At the HISS level, O-vacancy defect near the interface of an amorphous HfO$_2$ film on amorphous SiO$_2$ (0.8 Å into the a-SiO$_2$ from interface 1) (remark: one site in one model; a metastable level in HSE06; the same calculation in HSE06 missed its lab check) shows a thermodynamic charge-state transition energy (+1/0) measured from the valence band top of amorphous HfO$_2$ of 2.05 eV.